Q: What does r²SCAN+rVV10 give for a shorted capacitor of polar (Pca21) HfO2 (111) between Ru(0001) electrodes (8 cation planes thick, hcp Ru strained to fit the film, abrupt single-domain model, polarization counted from cubic fluorite, at the interface that the polarization points toward) (remark: not checked against measurements)?
A: The d(outermost film cations–first electrode plane) is 2.80 Å, the corrugation of the electrode plane nearest the film is 0.16 Å, the areal Bader charge density of the nearer half of the electrode is -0.78 e/nm², the ⟨q_Bader⟩ of the film's outermost O atoms is -1.27 e and the largest outward offset of the film's O from its terminal cation layer is 0.79 Å.

Q: What does PBEsol give for the perovskite polymorph of GdScO₃ (P21/c film in (111) orientation, strained +2% along both in-plane directions) (remark: not checked against measurements)?
A: The softest optical mode frequency at Γ (20 atoms per cell, LO-TO splitting not included) is 84 cm-1 and the highest long-wavelength optical phonon frequency (20-atom cell, no longitudinal-transverse splitting) is 654 cm-1.

Q: What does ωB97M-V/C-PCM//B3LYP-D4 give for Ge-O bond breaking by HF(aq) in GeO₂ modeled as a Ge(OH)₃-OGe(OH)₃ cluster (4 added explicit waters, c(etchant) = 1 mol/L, along the associative path) (remark: this method missed its lab check; the change with temperature is unreliable)?
A: The decadic logarithm of the Eyring–Polanyi rate per bond in s⁻¹ at 80 °C with etchant at 1 mol dm⁻³ is 3.5.

Task: estimate the HSE06 on r²SCAN+rVV10 geometries result for an NbOI₂-type monolayer of TaOClI (Cl above, I below) (structure relaxed starting from a polar configuration) (remark: not checked against measurements; it has no polar well).
Answer: calculated bandgap energy 1.79 eV

Q: What does rev-vdW-DF2 give for the band of the Ru-C stretch of CH bonded to two C and Ru (one mode per cell) at the reacting site before the step O-Ru(C5H5)* + H2O → O-Ru(OH)* + CpH (earlier: RuCp2 binds at O-H and loses Cp as CpH) on α-cristobalite SiO2(101) with 4.9 single silanols per nm² (1.6 nm² cell) (remark: such values missed their lab check in r2SCAN+rVV10; less sure, as it couples to atoms that were held)?
A: The harmonic frequency ω is 447 cm-1.

Q: What does r²SCAN+rVV10 give for a short-circuited W(110)/HfO₂(001)/W(110) capacitor with a polar Pca2_1 film (8 cation planes thick, bcc W strained to fit the film, abrupt single-domain model, polarization counted from cubic fluorite, with 1/2 O removed and 1/2 N added for each outermost cation at its top interface, polarized away from the top interface) (remark: not checked against measurements)?
A: The electric field in the film perpendicular to the interfaces (positive in the polarisation direction) is 3.2 MV/cm.

Q: What does r²SCAN+rVV10 give for the reaction Si-H* + Ge(OEt)4 → Si-Ge(OEt)3* + EtOH (ligand exchange on a hydrogen-ended surface) on Si(100)-(2×1):H (one H per dimer atom) (1.18 nm² supercell) (remark: not checked against measurements; crowded by its periodic images)?
A: The energy barrier relative to the adsorbed reactants is 1.45 eV, the ΔE_TS (vs. separated reactants) is 0.85 eV, the transition-state energy relative to the adsorbed products is 1.86 eV and the overall energy barrier including desorption (largest rise from any state to a subsequent one) is 1.45 eV.

Task: estimate the PBEsol ΔSCF on HSE06 geometries result for a Hf atom (bonded to 5 O at 1.98 to 2.17 Å and 1 F at 2.72 Å; bonded to the added F; 0.9 Å into the amorphous HfO2 from the interface) at an O vacancy with added F (charge +1; 0.9 Å into the amorphous InGaZnO4 from the interface) in a stack of bilayer of a-HfO₂ on top of a-InGaZnO₄ (remark: atoms' shifts narrowly missed their lab check; one small model of the interface; includes a wider rearrangement of the stack; the frozen core made Hf's shifts 21% too large in test molecules).
Answer: Hf 4f BE shift (reference: mean peak position inside the amorphous HfO₂, defect absent) 0.18 eV, Hf 4f ΔBE (initial-state part, ref. mean BE inside a-HfO₂ without the defect) 0.08 eV and final-state term in ΔE_B(Hf 4f), taking the interior mean of the defect-free amorphous HfO₂ as zero 0.10 eV

Task: estimate the r2SCAN result for an O atom (bonded to 1 In and 3 Zn at 2.00 to 2.08 Å) in amorphous In-Zn oxide (In:Zn = 1:5) (defect-free, quenched sample 6) (remark: such values missed their lab check; a learned potential made the glass).
Answer: ¹⁷O NMR quadrupolar coupling parameter C_Q -2.44 MHz and η (EFG) 0.10

Task: estimate the DD-r²SCAN result for the Be–Be complex (Be_Al–Be_Al) in AlN (most favourable atomic arrangement for each defect charge) (remark: not checked against measurements).
Answer: algebraically smallest eigenvalue of P_ij, the elastic dipole tensor, in the -1 charge state with E_F at the valence-band edge (positive if the crystal expands) -10.6 eV, second-largest principal value of the elastic dipole tensor P_ij at q = -1 with the Fermi level at the valence band edge (positive sign for expansion) -6.1 eV and largest principal value of the elastic dipole tensor in charge state -1 with the Fermi level at the VBM (positive for lattice expansion) -5.9 eV

Task: estimate the r²SCAN+rVV10//rev-vdW-DF2 result for the reaction Rh(acac)(cod)* + O* → Rh(CH3C(O)CHC(CH2)O)(cod)* + OH* on Rh(211) (acac: acetylacetonate, cod: 1,5-cyclooctadiene) (remark: the same calculation in rev-vdW-DF2 missed its lab check; the barrier may be too low, as DFT didn't follow the whole path; the barrier may be far too high, as the path may not begin at the reactant's lowest pose; the slab's lower magnetic state isn't used).
Answer: reaction barrier referenced to the separately adsorbed reactants 1.12 eV

Q: What does RPBE on rescaled rev-vdW-DF2 geometries give for subsurface interstitial O under the Ru(10-11) surface (the most weakly bound atom of an adsorbed layer of 4.5 O atoms/nm² (3 per cell), with the others left on the surface, most stable site up to 2.15 Å deep) (remark: the same calculation in rev-vdW-DF2 missed its lab check on pure metals)?
A: The energy relative to the O adatom is 2.79 eV.

Task: estimate the r²SCAN molecular dynamics result for one impact of a neutral 50 eV Ar atom on clean Cu(111) (projectile launched 30° from the normal, aimed to miss one top-layer copper atom by 0.53 Å and another by 1.92 Å, 0 K substrate, depths taken from the highest host atom, negative above it) (remark: one trajectory, not a mean).
Answer: projectile depth d(t = 25.3 fs) -0.82 Å, projectile depth d(t = 30.3 fs) -0.71 Å, projectile depth d(t = 52.9 fs) -1.30 Å, projectile depth d(t = 74.1 fs) -2.38 Å, projectile depth d(t = 84.5 fs) -2.94 Å and projectile depth d(t = 105.2 fs) -4.06 Å

Q: What does r²SCAN+rVV10 give for GaN (wurtzite), In content 16.7% of cation sites (+3% biaxially strained (0001) film, disorder represented by a single Ga₄₀In₈N₄₈ SQS, concerted polarization flip through the flat-layered hexagonal structure) (remark: this method missed its lab check; real films switch at far lower fields)?
A: The intrinsic coercive field from the maximum slope of the switching path, forward is 33.1 MV/cm and the ideal coercive field from the steepest point of the switching energy profile, backward is 33.0 MV/cm.

Task: estimate the harmonic transition-state theory on r²SCAN+rVV10//rev-vdW-DF2 result for the reaction Rh(Me-amd)(CO)* → Rh(Me-amd)* + CO* on Si-terminated MnP-type RhSi(011) (axes b < a < c) precovered with 15.2 Si per nm² (1.58 nm² cell, Me-amd: N,N'-dimethylacetamidinate) (remark: the same calculation in rev-vdW-DF2 missed its lab check on clean surfaces' barriers; the surface itself rearranges; an adsorbed state may be short-lived; the barrier may be far too high, as the path may not begin at the reactant's lowest pose).
Answer: base-10 logarithm of the forward reaction rate constant in s⁻¹ at 200 °C 1.2, base-10 logarithm of the forward reaction rate constant in s⁻¹ at 300 °C 3.3 and base-10 logarithm of the forward reaction rate constant in s⁻¹ at 400 °C 4.7

Task: estimate the HSE06 result for the F–C complex (F_C–C_Si) in 4H-SiC (Si_h–C_k site pair, total magnetization 1 μ_B (q = 0) and 0 μ_B (q = -1)) (remark: such energies were too low in their lab check).
Answer: vertical photoionization energy for electron emission from charge state -1 0.89 eV and E_em for hole capture at q = -1 (vertical, if radiative) 2.25 eV

Task: estimate the transition-state theory on PBEsol with r²SCAN+rVV10's prefactor result for a single Si adatom on the Ag(110) surface (remark: the same calculation in r2SCAN+rVV10 missed its lab check on barriers; the prefactor is assumed, and may be tenfold off).
Answer: rate per path of the adatom exchange mechanism with a surface-layer atom at 25 °C 2.9e+07 s⁻¹, rate per path of the adatom exchange mechanism with a surface-layer atom at 100 °C 3.1e+08 s⁻¹, rate per path of the adatom exchange mechanism with a surface-layer atom at 250 °C 4.5e+09 s⁻¹ and rate per path of the adatom exchange mechanism with a surface-layer atom at 400 °C 2e+10 s⁻¹

Task: estimate the binary-encounter-Bethe (BEB) theory on Hartree-Fock orbitals with an ωB97M-V threshold result for gaseous BeI (name: beryllium monoiodide) (remark: this method missed its lab check).
Answer: σ_max (total electron-impact ionization) 7.77 Å²

Q: What does harmonic transition-state theory on RPBE//rev-vdW-DF2 give for CoH(PF₃)₄* → CoH(PF₃)₃* + PF₃* on Cl-precovered, Si-terminated CoSi₂(111) (5.4 Cl/nm²) (surface cell area 1.49 nm²) (remark: the barrier may be too high, as the path starts above the reactants' lowest state; only an estimate, as no saddle converged; may be too fast, as any rise to the separated fragments isn't counted; the reactant is unbound in this method, so this means little)?
A: The base-10 logarithm of the forward reaction rate constant in s⁻¹ at 200 °C is -16.0, the base-10 logarithm of the forward reaction rate constant in s⁻¹ at 300 °C is -10.9 and the base-10 logarithm of the forward reaction rate constant in s⁻¹ at 400 °C is -7.4.

Task: estimate the r2SCAN result for gold solute at the Σ3[11̄0](111) symmetrical tilt grain boundary in body-centered cubic molybdenum (one solute per 0.69 nm² of boundary area) (remark: not checked against measurements).
Answer: surface segregation energy from a substitutional site in bulk Mo, solute left at its as-cleaved site (negative if bound) -1.95 eV

Task: estimate the DD-r²SCAN result for As on the O site in ZnO (M_tot = 0 μ_B at q = +5, M_tot = 1 μ_B at q = +4, metastable state at q = +5) (remark: it has rearranged away from the named sites; one charge is never the lowest (negative U); the same atoms are lower as another defect; an unsure charge correction; one vibration describes it poorly; such barriers missed their lab check, and real ones can be far lower).
Answer: ΔE_b for hole capture, q = +4 (classical, from potential energy curves along the configuration coordinate) 0.43 eV

Q: What does DD-RSH-CAM give for Ce on W's site in WO3 (P21/c) (remark: less sure for a partly filled d or f shell; a charge may not be stable; not checked against measurements)?
A: The trap level E_t − E_v (1+/2+) is 1.55 eV, the trap depth E_c − E_t (1+/2+) is 2.31 eV, the trap level E_t − E_v (0/1+) is 1.71 eV and the trap depth E_c − E_t (0/1+) is 2.15 eV.

Q: What does r²SCAN+rVV10 give for polar o-HfO₂ with 6.25% of the cations replaced by In and 1.56% of the O sites left vacant as compensation ((111) film, -2% biaxial strain, Hf₃₀In₂O₆₃ SQS cell, homogeneous polarization switching via Pbcm with O crossing the cation planes)?
A: The mean distance moved by the anions relative to the cations is 0.680 Å and the effective charge of an anion over its travel is -2.04 e.

Task: estimate the r²SCAN+rVV10 result for the reaction AlMe2(OiPr) → AlMe(OiPr)* + Me* (dissociative adsorption) on bare (1̄11) surface of monoclinic ZrO₂ (1.33 nm² supercell).
Answer: TS bond length of the new Al-O bond 1.79 Å, TS bond length of the new C-Zr bond 2.43 Å and TS bond length of the scissile Al-C bond 2.33 Å

Task: estimate the r²SCAN on HSE06 geometries result for Mg on Hf's site next to Sc on Hf's site in monoclinic HfO2 (P21/c) (charge 0, spin 1/2, about C1 symmetry, nucleus: O with 1 O at 1.33 Å, 1 Mg at 2.28 Å and 1 Hf at 2.31 Å, 1.33 Å from the atom with the most spin) (remark: in a test radical the isotropic part was over 25% off the all-electron value).
Answer: ¹⁷O isotropic hyperfine coupling constant -55.9 MHz and ¹⁷O dipolar hyperfine coupling T (A∥ = a_iso + 2T) -70.7 MHz

Q: What does DD-r²SCAN give for the vacancy–N complex (V_Se–N_Se) in ZnSe (most favourable atomic arrangement for each defect charge) (remark: not checked against measurements)?
A: The algebraically smallest eigenvalue of P_ij, the elastic dipole tensor, in the -1 charge state with E_F at the valence-band edge (positive if the crystal expands) is -25.4 eV, the second-largest principal value of the elastic dipole tensor P_ij at q = -1 with the Fermi level at the valence band edge (positive sign for expansion) is -25.0 eV and the largest principal value of the elastic dipole tensor in charge state -1 with the Fermi level at the VBM (positive for lattice expansion) is -15.4 eV.

Q: What does rev-vdW-DF2 give for Ir(CH₂CHCH₂)(CO)₃* dissociation to Ir(CH₂CCH₂)(CO)₃* + H* on NH/Ir(111) with 5.6 NH species/nm² (surface cell area 1.61 nm²) (remark: the layer has a lower arrangement that the search missed; the layer rearranges into a higher form than its reference, and a lower one may exist; the search may have missed a lower arrangement of the layer)?
A: The length of the breaking C-H bond in the transition state is 1.49 Å, the ν_imag of the transition state (magnitude, slab frozen) is 599 cm-1, the q_Bader(ads) at the TS is -0.70 e and the zero-point energy contribution to the forward activation barrier is -0.15 eV.

Q: What does r2SCAN give for a Zn atom (bonded to 4 O at 1.92 to 2.11 Å) in amorphous indium zinc oxide with an atomic In:Zn ratio of 1:2 (pristine structure from quench run 5) (remark: such values missed their lab check; a learned potential made the glass)?
A: The C_Q(⁶⁷Zn) is 24.6 MHz and the η (EFG) is 0.59.

Q: What does r2SCAN give for an O atom (bonded to 3 In and 1 Zn; 3.05 Å from the defect) at an O vacancy with one H 2.2 Å away (charge -1; as H on metal; the missing O was bonded to 2 In and 1 Zn; the metals nearest to the vacant site are In at 1.6 Å, Zn at 1.7 Å, In at 2.4 Å, Ga at 3.3 Å and In at 3.5 Å) in amorphous oxide with a metal composition of In:Ga:Zn = 3:1:1 (remark: not checked against measurements; a learned potential made the glass; it may ionize in a larger cell; metals trap two of the electrons, and in HSE06 such forms are almost never as stable as charge +1; without the cell's charged background, about 0.2 eV higher per unit of positive charge; with the core hole its sign may differ)?
A: The initial-state oxygen 1s core-electron binding energy minus its mean value in the film without defects is 0.09 eV and the O 1s binding energy shift in the initial-state approximation, relative to the same atom without the defect is 0.29 eV.

Task: estimate the r2SCAN result for an O atom (bonded to 1 In and 2 Zn; 3.61 Å from the defect) at interstitial H (charge +1; as a hydroxyl; nearest metals Zn at 2.4 Å, Zn at 2.5 Å, Zn at 2.6 Å, Ga at 2.9 Å and Zn at 3.2 Å) in amorphous oxide with a metal composition of In:Ga:Zn = 2:1:3 (remark: not checked against measurements; a learned potential made the glass; includes a lasting rearrangement of the glass; without the cell's charged background, about 0.2 eV higher per unit of positive charge; with the core hole its sign may differ).
Answer: initial-state oxygen 1s core-electron binding energy minus its mean value in the film without defects -0.23 eV and O 1s binding energy shift in the initial-state approximation, relative to the same atom without the defect 0.21 eV

Q: What does G0W0@ωB97X-D3(BJ)//ωB97X-D3(BJ) give for gaseous Zr(NMe2)2 (name: bis(dimethylamido)zirconium) (remark: not checked against measurements; a ground state's spin is unsure; spin-contaminated)?
A: The BE of occupied level 7 (levels counted from the highest, degeneracies grouped) is 15.1 eV, the BE of occupied level 8 (levels counted from the highest, degeneracies grouped) is 15.4 eV, the BE of occupied level 9 (levels counted from the highest, degeneracies grouped) is 15.4 eV, the BE of occupied level 10 (levels counted from the highest, degeneracies grouped) is 15.9 eV, the BE of occupied level 11 (levels counted from the highest, degeneracies grouped) is 19.8 eV and the BE of occupied level 12 (levels counted from the highest, degeneracies grouped) is 22.9 eV.

Q: What does RPBE on r²SCAN geometries give for Cd diffusion via vacancies in Ti₅Si₃ (P6₃/mcm) (substitutional on the Ti site, paired with a Ti vacancy, chemical potentials limited by the elemental phases or spontaneous vacancy formation, competing compounds neglected) (remark: the same calculation in r2SCAN missed its lab check; an upper bound; diffusion in real samples may be far faster)?
A: The diffusion activation energy at the equilibrium vacancy concentration under Ti-rich conditions is 4.97 eV and the diffusion activation energy at the equilibrium vacancy concentration under Si-rich conditions is 3.77 eV.